When Fe substituting for Al (next to 6 Al and 8 Ru) in Ru2Al3 in I4/mmm (1 in 15) is calculated with DFT (PBEsol), the energy of substitution is 1.6 eV.
When the Ir_Cr defect in Cu3Au-type CrPt3 (sublattice concentration 1/8) is calculated with DFT (PBEsol) (remark: doubtful), the D(E) averaged from about 0.4 eV below to about 0.4 eV above EF is 1.178 states/eV per atom, the spin polarisation of the electronic states near the Fermi level is 43.37 %, the total spin magnetic moment of the cell is 16.97 μ_B and the highest spin moment of any atom is 2.731 μ_B.
We ran DFT (r2SCAN) on the (100) surface plane of LaVO3 in Pnma (11.0 Å slab) (remark: not the ground state) and found that its highest spin moment of any atom is 1.613 μ_B.
When Cu3Ru3Ir2 in P-3m1 is calculated with DFT (r2SCAN), the length of lattice vector a is 5.361 Å, the cell length c is 8.494 Å, the crystallographic density Dx is 13.79 g/cm^3, the mean NN distance is 2.589 Å and the mean separation ⟨d⟩ between iridium and its 12 closest neighbors is 2.661 Å.
We ran hybrid DFT (HSE06) on In3Ga2AlAs6 in C2 and found that its formation enthalpy is -0.4 eV atom⁻¹.
We ran hybrid DFT (HSE06) on the Cl_Se defect (next to 2 Bi, 1 La and 3 Li) in Li2LaBiSe4 in P2/m (sublattice concentration 1/16) and found that its theoretical width of the largest electronic gap close to EF is 1.404 eV and its theoretical energy gap between occupied and unoccupied states is 0.000 eV.
When In7GaP6Sb2 in Cm is calculated with WC, the theoretical energy gap between occupied and unoccupied states is 0.145 eV.
When Sc8Ta in I4/mmm is calculated with DFT (PBEsol), the cell volume per atom is 23 Å^3/atom.